Calculated properties

When Mg2Rh2Ga3 [C2/m] is calculated with DFT-r2SCAN, the formation energy is -0.6 eV/atom.
We ran WC on AlGaMgSe₄ [P222, #16] (m/n superlattice, m = 1, n = 1) (remark: doubtful) and found that its hole effective mass (harmonic mean over directions) is 1.199 m0.
When BaBi₂Cd₂H₂Sr [P4mm, #99] (m/n superlattice, m = 1, n = 1) is calculated with r2SCAN+D4, the mean atomic volume is 25 Å^3/atom.
We ran DFT-r2SCAN on Sc3Ru2Fe [Cmmm] and found that its formation energy is -0.4 eV/atom.
We ran DFT-PBEsol on Ge₂LuY [Pbcm, #57] (m/n superlattice, m = 2, n = 2) and found that its mean atomic volume is 21 Å^3/atom.
We ran SevenNet-l3i5 (machine-learned potential) on NaLiTi2S4 [P21/m] (2 + 2 superlattice) and found that its formation energy is -1.4 eV/atom.
When AuCuHgLa [Amm2, #38] (m/n superlattice, m = 1, n = 1) is calculated with DFT-r2SCAN, the formation energy is -0.4 eV/atom.
We ran MVS on Hf₂Si₄TaW₄Zr [Amm2, #38] (m/n superlattice, m = 1, n = 1) and found that its near-Fermi-level density of states (DOS, window half-width ≈ 0.4 eV) is 0.588 states/eV per atom.